Simulation summary

wet-chemical oxidation of SiGe by aqueous peracetic acid as modeled at the Ge-H bond of the Ge(SiH₃)F₂-H cluster, microsolvated by 3 additional H2O, c(etchant) = 1 mol/L, oxidation in multiple steps | ωB97M-V/SMD//B3LYP-D4 (remark: this method missed its lab check; probably too high, as this functional overestimates saddles with a long O-O bond; ωB97M-V's barriers for Ge and SiGe are far above those from measured etch rates) | ΔG‡(25 °C, largest rise from reactants or any earlier minimum) 131.5 kJ/mol | log10 of the Eyring rate constant per bond (s⁻¹) at 25 °C and 1 M etchant -10.2 | dilute-limit log k at 25 °C (k = second-order Eyring rate constant per bond in M⁻¹ s⁻¹) -10.2
amorphous Si₃N₄ film surface with NH₂ and NH site densities of 4.3 and 4.3 nm⁻², respectively, reaction [C2H3O2]* + Hf(NO3)4 → NO3* + [C2H3O2]Hf(NO3)3 at a full inhibitor layer of acetic acid (bound by AcOH + NH2* → C2H3O2* + NH3; 4.3 per nm²), less one molecule per cell,, cell footprint 1.16 nm² | rev-vdW-DF2//r2SCAN+rVV10 (remark: not checked against measurements; from a constrained structure, not a true saddle; its edge-sharing tetrahedra may be unusually reactive; one patch of a glass that a learned potential made; the slab has a lower form) | apparent barrier (transition state vs. separated reactants) 0.95 eV | activation energy from the adsorbed state 2.02 eV
RuAl (Pm-3m), Sn on Al's site | DFT (r2SCAN) | point-defect relaxation volume from a 216-site supercell calculation 6.8 Å3 | nearest defect atom–Ru distance 2.63 Å | Bader charge of the Sn defect atom 0.60 e
the gas-phase dissociation SiMe2(NH2)2 → SiMe2(NH2) + NH2 | r2SCAN-D4//ωB97X-D3(BJ) (remark: not checked against measurements) | bond dissociation energy at 0 K 4.37 eV
gaseous IrF3(NH2), name: amidotrifluoroiridium | ωB97M-V//ωB97X-D3(BJ) (remark: not checked against measurements; spin-contaminated) | IE_v 10.48 eV
β-ZrF₄(100) with one additional formula unit of ZrF₄, reaction Zr(Me2amd)* + 3 F* → ZrF3(Me2amd)(g) (Me2amd = N,N'-dimethylacetamidinate) at the added Zr atom (originally bonded to 6 F), simulation cell with a 1.54 nm² cross-section parallel to the surface | rev-vdW-DF2//r2SCAN+rVV10 (remark: not checked against measurements) | E_des of the etch product 2.05 eV
dititanium nitride (Ti₂N) (P4₂/mnm), Taᵢ | DFT (r2SCAN) (remark: not checked against measurements; it pushes an atom of Ti off its site) | solution energy of Ta relative to bulk Ta 5.68 eV
the reaction Ru(CH2CHCH2)2* → Ru(CH2CHCH2)* + CH2CHCH2* on Ru(0001) | RPBE//rev-vdW-DF2 (remark: this method puts whole depositions too far uphill) | energy change of the surface reaction, each species adsorbed on its own -0.56 eV
Cp adsorbed on Si-terminated NbSi2(10-12) | optB88-vdW//rev-vdW-DF2 (remark: the same calculation in rev-vdW-DF2 missed its lab check) | ΔE_form (ref. CH₄(g) and H₂(g)) 5.09 eV
sublimation 1/2 Ga2(C8H14BO)2(Me)4(s) → GaBC10H20O(g) (C8H14BO has SMILES [O-]B1C2CCCC1CCC2), molecular crystal, space group Ibam, 2 formula units per primitive cell | r2SCAN-D4//rev-vdW-DF2 (remark: the same calculation in rev-vdW-DF2 missed its lab check on differences between like compounds) | ΔE_sub (static, no vibrations) 175.2 kJ/mol | heat of sublimation at 298 K (approximated as static energy − 2RT) 170.3 kJ/mol
m-HfO₂ (space group P21/c) with substitutional Gd at 6.25% and Ti at 3.12% of cation sites plus charge-compensating vacancies at 1.56% of O sites, zero pressure, one Hf₂₉Gd₂TiO₆₃ SQS | r2SCAN+rVV10 | mean Bader net atomic charge on gadolinium 2.20 e | mean Bader net atomic charge on hafnium 2.72 e | mean Bader net atomic charge on titanium 2.31 e | mean Bader net atomic charge on oxygen -1.36 e
non-crystalline SiO₂ with 4.1 surface OH groups per square nanometer, reaction C2F3O2* + H* → CF3COOH at a full inhibitor layer of CF3COOH (bound by CF3COOH + OH* → C2O2F3* + H2O; 3.4 per nm²), cell footprint 1.45 nm² | transition-state theory on r2SCAN+rVV10 (remark: this method missed its lab check on layers' densities and losses; one patch of a glass that a learned potential made; the adsorbed product is no minimum; the slab has a lower form) | Arrhenius activation energy for product desorption into the gas phase at 250 °C 0.63 eV | log10 of the prefactor of desorption of the gaseous product in s⁻¹ at 250 °C 17.2 | log10 of the desorption rate constant of the gaseous product in s⁻¹ at 250 °C 11.1